First-principles data

At the r²SCAN+D3(BJ) level, GeSeSO8 (space group Cm) shows an E_f of -1.05 eV atom⁻¹.
At the GGA-PBEsol level, Ba4Zn5Bi (space group C2/m) shows an E_f of -0.27 eV atom⁻¹.